CaMgAu2Al2 (P-3m1, no. 164) by DFT-r2SCAN -> bulk modulus B0 72 GPa
Y2ScIn (P4/mmm, no. 123) by DFT-r2SCAN -> magnetic moment per atom 0.5 μB per atom
Cs4BiPa3O12 (Im-3m, no. 229) by r²SCAN+SOC -> magnitude of the valence-band spin splitting 0.00 meV, valence-band spin-splitting coefficient α 0.00 eV Å, energy separation of the spin-split conduction bands 0.00 meV, SOC-induced spin-splitting parameter α (conduction band) 0.00 eV Å
ScAg7 (Fm-3m, no. 225) by DFT-r2SCAN -> σ_abs/V for a small spherical nanoparticle in water at λ = 400–700 nm 16 μm²/μm³, σ_abs/V for a small spherical nanoparticle in water at λ = 700–1350 nm 3.3 μm²/μm³
LiGdOSe (P4/nmm, no. 129) by r²SCAN shifted to the HSE06 gap -> static index of refraction (electronic only) 2.28, high-frequency relative permittivity 5.19, refractive index n (λ = 589 nm) 2.37, optical birefringence (λ → ∞) 0.091, birefringence at a wavelength of 589 nm 0.106, V-number 19
Lu2SnAt2 (R-3m, no. 166) by r²SCAN+rVV10 -> electric field gradient Vzz at Lu 1.64 ×10²¹ V/m², asymmetry parameter of the electric field gradient at Lu 0.00, absolute value of the nuclear quadrupole coupling constant of lutetium 138 MHz, Lu NQR frequency ν_NQR (highest line) 29.6 MHz, electric field gradient Vzz at Sn 0.37 ×10²¹ V/m², asymmetry parameter of the electric field gradient at Sn 0.00
LaAgSn (P-6m2) by DFT-r2SCAN -> calculated Eg 0.0 eV
Mg14MnBi (Amm2, no. 38) by DFT-r2SCAN -> absolute value of the nuclear quadrupole coupling constant of bismuth 130 MHz, Bi NQR frequency ν_NQR (highest line) 20.9 MHz
CaPt2SnSi (P4/nmm, no. 129) by DFT-r2SCAN -> 450 nm reflectance 52 %, 550 nm reflectance 61 %, 633 nm reflectance 65 %, 650 nm reflectance 66 %
NbCuP2 (Pnma, no. 62) by DFT-HSE06 -> calculated Eg 0.0 eV
TiNbRh2 (P4/mmm, no. 123) by DFT-r2SCAN -> 450 nm reflectance 52 %, 550 nm reflectance 56 %, 633 nm reflectance 60 %, 650 nm reflectance 61 %
K2CdPH (P21/m) by DFT-r2SCAN -> E(VB) − E(VB−1) 0.10 eV